HISS predicts that CoB in Pnma, #62 (under biaxial strain of -1.6% in the (001) plane) (remark: without LO-TO splitting) has a highest zone-center phonon of 783 cm-1. PBEsol gives Y2Fe2CSi2 in C2/m (at 4.5 GPa) (remark: without LO-TO splitting) a highest zone-center phonon of 898 cm-1. PET-OMat-S (machine-learned potential) predicts that TaMoVCrC₂ in P4mm, #99 (uniaxially strained by +2% along [110]) has a volume of 11.7 Å³/atom. r²SCAN+SOC predicts that SrMgAuGa in R3m, #160 has a density of states within about 0.2 eV of the Fermi level of 0.543 states/eV per atom. r2SCAN gives BaRaPdO₃ in C2/c, #15 a density of 7.875 g/cm³, a mean distance to the nearest neighbour of 2.278 Å, a lattice constant a of 5.698 Å, a lattice constant b of 13.47 Å, a lattice constant c of 5.698 Å and a β of the conventional cell of 92.90 °. r2SCAN gives VRuPtPd in Pmmm, #47 (same cell size and shape as TaRuPtPd) (remark: without LO-TO splitting) a highest zone-center phonon of 196 cm-1. PBEsol gives Zr₃Rh₂NiGa₃ in P6̄2m, #189 a bulk modulus of 164 GPa. r2SCAN predicts that GaAl3N2As2 in Cm has a lattice constant a of 12.95 Å, a lattice constant b of 3.556 Å, a lattice constant c of 6.137 Å, a density of 4.344 g/cm³, a mean distance to the nearest neighbour of 2.076 Å and a β of the conventional cell of 117.3 °.